r2SCAN-L gives AgSrSi3 (space group #107) (+2.4% biaxial strain in the (110) plane) an atomic volume of 20.4 Å³ per atom.